Calculated properties

1. cubic Y2O3 (space group Ia-3), Ge on Y's site next to interstitial H, charge +2, on the Y site with 6 O at 2.25 to 2.33 Å, atom: O with 1 H at 0.99 Å, 3 Y at 2.28 to 2.33 Å and 1 O at 2.61 Å, 1.0 Å from the defect: DFT-r2SCAN Bader charge of O (ground state) -1.42 e, change in the Bader charge of O (from the perfect crystal) 0.05 e
2. α-Al2O3 (space group R-3c), Hf on Al's site next to Zr on Al's site, charge -2: DFT-r2SCAN Bader charge of O (mean over 2 atoms 1.7 Å from the defect's centre) -1.56 e, Bader charge of O (one atom 2.5 Å from the defect's centre) -1.62 e, Bader charge of O (one atom 2.6 Å from the defect's centre) -1.64 e, Bader charge of Al (one atom 2.6 Å from the defect's centre) 2.41 e, Bader charge of O (mean over 2 atoms 2.7 Å from the defect's centre) -1.63 e, Bader charge of Al (one atom 2.9 Å from the defect's centre) 2.50 e
3. Hf1 O4 Zr1 (space group Pc), Ti at the Hf position paired with N at the O position (Ti_{Hf}–N_{O}), polar orthorhombic polymorph, (001) planes occupied alternately by hafnium and zirconium, defect of net charge +3 at the oxygen position 2.04 to 2.13 Å from 2 Hf and 2.17 Å from 1 Zr: DFT-r2SCAN Bader charge of O (one atom 1.5 Å from the defect's centre) -0.84 e, Bader charge of O (one atom 1.8 Å from the defect's centre) -0.89 e, Bader charge of O (one atom 2.2 Å from the defect's centre) -1.30 e, Bader charge of O (one atom 2.5 Å from the defect's centre) -1.31 e, Bader charge of Hf (one atom 2.9 Å from the defect's centre) 2.62 e, Bader charge of Zr (one atom 3.0 Å from the defect's centre) 2.65 e
4. Al2 Pt1 (space group Fm-3m), O interstitial (Oᵢ), lowest-energy O interstitial, CN = 3 Al, off-lattice displacement of host Pt: DFT-r2SCAN Bader charge of O -1.76 e, Bader volume of O 16.4 Å³
5. α-cristobalite SiO₂ (101) with silanol number αOH = 4.9 nm⁻² (single silanols), surface O atom (bonded to H and Si, and to Al of the adsorbate; 0.1 Å below the adsorbate-free surface's top heavy atom) beside the adsorbed product of the step O-AlMe2* + N2O → O-AlMe(OMe)* + N2 (earlier: AlMe3 monomer binds at O-H and loses Me as CH4), θ = 0.61 nm⁻²: r2SCAN on r2SCAN+rVV10 geometries (remark: the product may have lower forms) Bader charge of O (ground state) -1.52 e, Bader charge of O (with the core hole, counting its charge) -0.92 e
6. bare (010) β-Ga₂O₃, surface O atom (bonded to 3 Ga; 0.1 Å above the adsorbate-free surface's top heavy atom) beside intact adsorbed acetylacetone (enol), θ = 0.73 nm⁻²: r2SCAN on r2SCAN+rVV10 geometries (remark: the surface is metastable, as it has a lower form; at best metastable, as a reacted form is lower; a bond of the surface opens) Bader charge of O (ground state) -1.25 e, Bader charge of O (with the core hole, counting its charge) -0.77 e
7. hexagonal La₂O₃, Si at the La position paired with N at the O position (Si_{La}–N_{O}), charge +2, on the O site with 4 La at 2.37 to 2.45 Å, atom: O with 1 N at 1.54 Å and 5 La at 2.62 to 2.94 Å, 1.5 Å from the defect: DFT-r2SCAN Bader charge of O (ground state) -0.96 e, change in the Bader charge of O (from the perfect crystal) 0.48 e
8. C-type (bixbyite) In₂O₃(111) without adsorbates, surface O atom (bonded to 2 In, and to Ti of the adsorbate; 0.1 Å below the adsorbate-free surface's top heavy atom) beside reacted TiCl4 (split into Cl3Ti (on In and O) and Cl (on In)), θ = 0.56 nm⁻²: r2SCAN on r2SCAN+rVV10 geometries (remark: other products may be lower) Bader charge of O (ground state) -1.17 e, Bader charge of O (with the core hole, counting its charge) -0.77 e
9. baddeleyite (ZrO₂), O vacancy paired with Cl at the O position (V_{O}–Cl_{O}), charge -1, on the O site with 3 Zr at 2.05 to 2.16 Å, atom: O with 4 Zr at 2.16 to 2.30 Å, 3.0 Å from the defect: DFT-r2SCAN Bader charge of O (ground state) -1.36 e, change in the Bader charge of O (from the perfect crystal) 0.00 e
10. monoclinic HfO₂, Y at the Hf position paired with Ti at the Hf position (Y_{Hf}–Ti_{Hf}), charge -1, atom: O with 1 Ti at 1.82 Å, 1 Hf at 2.15 Å and 1 Y at 2.24 Å, 1.8 Å from the defect: DFT-r2SCAN Bader charge of O (ground state) -1.21 e, change in the Bader charge of O (from the perfect crystal) 0.08 e
11. amorphous Ta2O5 with 4.7 OH per nm², surface O atom (bonded to H and Ta, and to Ta of the adsorbate; level with the adsorbate-free surface's top heavy atom) beside the adsorbed product of the step O-Ta(NMe2)4* + H2O → O-Ta(NMe2)3(OH)* + HNMe2 (earlier: Ta(NMe2)5 binds at O-H and loses NMe2 as HNMe2), coverage 0.79 per nm²: r2SCAN on r2SCAN+rVV10 geometries (remark: one small patch, and a learned potential made the glass; the surface is metastable, as it has a lower form; the product may have lower forms) Bader charge of O (ground state) -1.26 e, Bader charge of O (with the core hole, counting its charge) -0.97 e
12. hydroxylated wurtzite ZnO(0001) (5.6 bridging OH/nm²), surface O atom (bonded to H and 2 Zn; 0.1 Å above the adsorbate-free surface's top heavy atom) beside the adsorbed product of the step OH* + AcOH → OAc* + H2O, θ = 0.92 nm⁻²: r2SCAN on r2SCAN+rVV10 geometries (remark: the slab has an unscreened polarization field; the product may have lower forms) Bader charge of O (ground state) -1.25 e, Bader charge of O (with the core hole, counting its charge) -0.85 e
13. amorphous Si₃N₄ with NH₂ and NH surface densities of 4.3 and 4.3 nm⁻², respectively, O atom (in C11H20O2; bonded to H and C; donating an H bond to O) of reacted 2,2,6,6-tetramethyl-3,5-heptanedione (enol) (inserted into a surface Si-N bond), θ = 0.43 nm⁻²: r2SCAN on r2SCAN+rVV10 geometries (remark: one small patch, and a learned potential made the glass; the surface is metastable, as it has a lower form; other products may be lower) Bader charge of O (ground state) -1.25 e, Bader charge of O (with the core hole, counting its charge) -0.74 e, adsorbate's gain of Bader electrons with the core hole (which overstates the charge transfer) 0.16
14. rutile GeO₂ (space group P4₂/mnm), O vacancy paired with As at the Ge position (V_{O}–As_{Ge}), charge -1, atom: O with 2 Ge at 1.85 to 1.86 Å and 1 As at 2.01 Å, 2.0 Å from the defect: DFT-r2SCAN (remark: the vacancy's electrons may be shared out unevenly) Bader charge of O (ground state) -1.27 e, change in the Bader charge of O (from the perfect crystal) 0.02 e
15. rhombohedral perovskite LaAlO₃, H interstitial paired with Ca at the La position (Hᵢ–Ca_{La}), charge 0, atom: O with 1 H at 0.99 Å, 2 Al at 1.95 to 2.05 Å and 3 La at 2.55 to 2.94 Å, 1.0 Å from the defect: DFT-r2SCAN Bader charge of O (ground state) -1.50 e, change in the Bader charge of O (from the perfect crystal) 0.05 e
16. tetragonal SrTiO3 (space group I4/mcm), Au on Ti's site, charge -1, atom: O with 1 Ti at 1.95 Å, 1 Au at 2.01 Å and 4 Sr at 2.59 to 2.98 Å, 2.0 Å from the defect: DFT-r2SCAN Bader charge of O (ground state) -1.18 e, change in the Bader charge of O (from the perfect crystal) 0.13 e